Simulation summary

RaSnSeS2 (Pnma) was studied in HSE06+D3, where its theoretical minimum vertical gap between the valence and conduction bands equals 1.59 eV, its theoretical energy gap including spin-orbit interaction equals 1.19 eV, its calculated density equals 6.32 g cm⁻³ and its energy above the convex hull of competing phases equals 4 meV/atom.

KAg3Au2 (P6/mmm) was studied in r2SCAN meta-GGA, where its calculated density equals 9.65 g cm⁻³, its energy above the convex hull of competing phases equals 34 meV/atom, its E_coh per atom equals 2.86 eV per atom and its Fermi-level density of states equals 0.23 per eV per atom.

SrGaO3 (Pm-3m) was studied in r²SCAN, Reuss's bound at 300 K, where its BR (300 K, r2SCAN) equals 143.3 GPa.

Within r2SCAN meta-GGA, NbV2 (P63/mmc) is found to have a formation energy per atom of -0.1 eV per atom.

Ag2AuGe2Si3P6 (Cm) was studied in r2SCAN meta-GGA, where its calculated density equals 4.86 g cm⁻³, its energy above the convex hull of competing phases equals 130 meV/atom, its E_coh per atom equals 3.69 eV per atom and its Fermi-level density of states equals 0.20 per eV per atom.

Within HSE06 hybrid DFT, Rb2MgH4 (I4/mmm) is found to have a theoretical band gap of 4.3 eV.

Within r2SCAN meta-GGA, Suzuki-type Na6MgCl8 is found to have a theoretical band gap of 6.1 eV.

the (102) CdIn2SiP4 surface (I-42m) was studied in r2SCAN meta-GGA, where its ionization energy equals 5.6 eV.

Within r²SCAN+rVV10, CsGaSb4 (Pnma) is found to have a calculated density of 5.41 g cm⁻³, an energy above the convex hull of competing phases of -44 meV/atom and an E_coh per atom of 2.84 eV per atom.

Within r2SCAN meta-GGA, BaLaZnTl (F-43m) is found to have a calculated density of 6.95 g cm⁻³, an E_coh per atom of 2.70 eV per atom and a Fermi-level density of states of 0.537 per eV per atom.

ZnTeSe2 (I-43m) was studied in r2SCAN meta-GGA, where its bulk modulus equals 15 GPa.

Cd2NiO4 (P4122) (temperature: 600, bands: hse06, carriers: holes, doping: 19) was studied in r²SCAN's bands fitted to HSE06's (with spin-orbit coupling), where its Eg used (HSE06+SOC) equals 2.08 eV.

Lu2Ti2O7 (C2/m) was studied in HSE06 hybrid DFT, where its theoretical minimum vertical gap between the valence and conduction bands equals 5.65 eV, its theoretical energy gap including spin-orbit interaction equals 5.60 eV, its calculated density equals 5.92 g cm⁻³ and its energy above the convex hull of competing phases equals -15 meV/atom. Experiment gives Lu2Ti2O7 (Fd-3m) a density of 7.29 g/cm³.

WRe3Ru2B9 (P63mc) was studied in r2SCAN meta-GGA, where its V/N equals 10 Å3/atom.

The (101) surface of ErPtGa5 (P4/mmm) was studied in r2SCAN meta-GGA, where its work function φ equals 3.7 eV.

Within r2SCAN meta-GGA, LuTh2H6 (I4/mmm) is found to have a formation energy per atom of -0.6 eV per atom.

Ag2AuSn5P6 (I-42m) (temperature: 300) was studied in Boltzmann equation in r²SCAN, where its r2SCAN Boltzmann-equation mean phonon linewidth relative to frequency at room temperature equals 6.15 % and its relative coherence contribution to the lattice thermal conductivity at room temperature (BTE, r2SCAN) equals 44.49 %.

Within r2SCAN meta-GGA, Ta2Mo3 (I4/mmm) is found to have a net magnetic moment μ of 0.0 μ_B/atom.

Within r2SCAN meta-GGA, hexagonal Li2O2 (P63/mmc) is found to have a net magnetic moment μ of 0.0 μ_B/atom.

Within r²SCAN+rVV10, Sm3Bi7 (Immm) is found to have a formation energy per atom of -0.7 eV per atom.

Heusler TmPd2Sn was studied in r2SCAN meta-GGA, where its second-largest principal plasma energy ħω_p as a fraction of the largest equals 1, its flat-surface solar absorptance equals 43 %, its luminous transmittance in daylight (10 nm film) equals 36 %, its plasmonic quality factor −ε1/ε2 at 633 nm equals 0.48, its reflectance (633 nm) equals 60 % and its difference in %R between polarizations (λ = 633 nm) equals 0 points.

Within r2SCAN meta-GGA, the (101) surface of BaCdO2 (Pnma) is found to have an ionization energy of 3.1 eV.

SrYAlTe4 (Pnma) (temperature: 300) was studied in Boltzmann equation in PET-MAD, on a structure that the potential relaxed and DFT didn't, where its average phonon thermal conductivity at room temperature from Boltzmann transport with an ML potential equals 1.34 W/(m·K), its lattice thermal conductivity along the most conductive direction at room temperature from the Boltzmann transport equation with a machine-learned potential equals 1.72 W/(m·K), its lattice contribution to the thermal conductivity at room temperature, minimized over direction (Boltzmann equation, ML interatomic potential) equals 0.95 W/(m·K), its anisotropy factor κ_lat(max)/κ_lat(min) at room temperature from the BTE with MLIP force constants equals 1.81, its direction-averaged LTC in the isotopically pure limit at room temperature (MLP-based phonon BTE) equals 1.35 W/(m·K) and its mode-averaged relative phonon linewidth ⟨Γ/ω⟩ (MLFF + BTE, 300 K) equals 1.68 %.

Within r2SCAN meta-GGA, CaNi8F24 (Pm-3) is found to have a V/N of 12 Å3/atom.

Within DFT (PBEsol), Nb2O3F3 (I213) is found to have a V/N of 15 Å3/atom.

LuZn3Hf3F21 (C2/c) was studied in r2SCAN meta-GGA, where its formation energy per atom equals -3.6 eV per atom.

Within HSE06 hybrid DFT, Mg3HgSb8 (C222) is found to have a theoretical band gap of 0.9 eV.

Within r²SCAN+U, the (10-14) surface of MgFeScO4 (R3m) is found to have a surface energy γ of 1.5 J/m².

Mg2Ti8N11 (P-1) was studied in r2SCAN meta-GGA, where its shear elastic modulus equals 183 GPa and its Young's modulus of elasticity equals 440 GPa.

the (100) triclinic NiV2O6 surface was studied in r²SCAN+U, where its surface energy γ equals 0.7 J/m².

Cu2GaAlO4 (R-3m) was studied in r2SCAN meta-GGA, where its formation energy per atom equals -1.9 eV per atom.

NbF4 (I4/mmm) was studied in Boltzmann equation in r²SCAN+rVV10 (remark: without scattering by spins), where its lattice contribution to the thermal conductivity along the least conducting axis at room temperature, calculated by solving the BTE with the r²SCAN functional equals 1.79 W/(m·K) and its mean κ_lat at room temperature obtained by solving the phonon Boltzmann equation with r2SCAN force constants equals 4.36 W/(m·K).